DFT results

We ran r2SCAN on Co interstitial in a-LaAlO3 (in charge state +2, mean value across supercells) (remark: a learned potential made the glass) and found that its Q_Bader(Co) at the saddle point of the migration path is 1.19 e, its total spin magnetic moment at the top of the migration barrier is 3 Bohr magnetons, its nearest-neighbor distance of Co at the transition state of migration is 1.81 Å and its E_strain(TS) of the amorphous host, migration is 4.56 eV.

We ran r2SCAN on r2SCAN+rVV10 geometries on a surface Co atom (bonded to 9 Co, and to Cl and W of the adsorbate; 0.2 Å above the adsorbate-free surface's top heavy atom; one of 3 alike) beside intact adsorbed WCl5 on bare Co(0001) (coverage 1.19 per nm²) and found that its ground-state Bader charge of Co is 0.10 e, its QTAIM charge of Co in the presence of the core hole, including the hole's charge is 0.00 e, its Co atomic spin moment (ground state) is 1.74 Bohr magnetons, its local spin moment of Co in the presence of the core hole is 0.42 Bohr magnetons and its initial-state Co 2p3/2 CLS range over like atoms (max − min) is 0.06 eV.

We ran r2SCAN on r2SCAN+rVV10 geometries on a surface Co atom (bonded to 7 Si, and to Ni of the adsorbate; 0.5 Å below the adsorbate-free surface's top heavy atom) beside intact adsorbed NiCp2 on pristine CoSi2(111) terminated by a complete Si–Co–Si triple layer (adsorption density 0.91 nm⁻²) (remark: partly dissociated, with a bond stretched by over 18%) and found that its ground-state Bader charge of Co is -0.99 e and its QTAIM charge of Co in the presence of the core hole, including the hole's charge is -0.71 e.

We ran r2SCAN on Co_i in a-C:H with 36 at.% H (total cell charge -1, mean over cells of the lowest-energy site) (remark: the glass is a bond-switching model; charge or spin leaves the guest in some cells) and found that its net Bader charge of Co is 0.66 e and its spin moment of the whole cell (N↑ − N↓) is 1 Bohr magnetons.